Calculations on As1 B1 O3 Sr3 [P6$_3$/mmc] with PBEsol yield a static ε$_r$ of 12.6.

Calculations on CdSrO2 [Pnma] with r²SCAN (remark: doubtful) yield a static ε$_r$ of 14.8.

With PBEsol, we obtain for barium indium arsenide (Ba$_3$In$_2$As$_4$) [C2/c] (remark: doubtful) a static ε$_r$ of 22.3.

Calculations on lithium magnesium chloride (Li$_2$MgCl$_4$) [Cmmm] with PBEsol yield a static ε$_r$ of 8.7.